{"compound": "ramsdellite TiO₂", "system": "Re_Ti center, 1 in 8", "method": "hybrid DFT (HSE06)", "unit-cell parameter a [Å]": 9.505, "unit-cell parameter b [Å]": 2.970, "unit-cell parameter c [Å]": 4.877, "⟨d⟩ from the doped site to its 6 NNs [Å]": 2.007, "per-atom volume change ΔV/V_0 [%]": 1.044}